Formula  Space group  Case  Functional  Result
K3Hg11  Immm  -  DFT (r2SCAN)  formation energy -0.23 eV per atom
HgGa<sub>4</sub>As<sub>4</sub>Se  R3m, rhombohedral  temperature: 300  Boltzmann equation in PET-MAD, on a structure that the potential relaxed and DFT didn't  mean lattice thermal conductivity at 300 K by the Boltzmann equation in a learned potential 5.39 W/(m K); lattice thermal conductivity in its best direction at 300 K by the Boltzmann equation in a learned potential 7.09 W/(m K); lattice thermal conductivity in its worst direction at 300 K by the Boltzmann equation in a learned potential 1.97 W/(m K); ratio of the best direction's lattice thermal conductivity to the worst's at 300 K by the Boltzmann equation in a learned potential 3.60; mean lattice thermal conductivity with one isotope of each element at 300 K by the Boltzmann equation in a learned potential 5.47 W/(m K); mean width of the phonons, as a share of their frequency, at 300 K by the Boltzmann equation in a learned potential 1.70 %
tin sesquiselenide  P-3m1, trigonal  -  optB86b-vdW  volume 26.2 Å³ per atom
Ni8Ru  I4/mmm  -  DFT (LDA)  net magnetic moment 0.51 μB per atom
Sc<sub>3</sub>InS<sub>6</sub>  C2/c, monoclinic  -  hybrid DFT (HSE06)  theoretical least direct gap 2.36 eV
ScCoSi  Pnma, orthorhombic  -  DFT-PBEsol  net magnetic moment 0.00 μB per atom
L21 ScPt<sub>2</sub>In  -  -  DFT (r2SCAN)  net magnetic moment 0.00 μB per atom
Li5Ni3Ti2O10  P-1  -  r2SCAN+U  density 4.40 g/cm³; energy above competing phases 18 meV/atom